DFT results

Q: What does r2SCAN+rVV10 give for BiKP2Se6 (space group P21)?
A: The net spin moment is 0.0 μ_B/atom.

Q: What does r2SCAN+rVV10 give for beta-MnO2 (space group P42/mnm)?
A: The net spin moment is 0.0 μ_B/atom.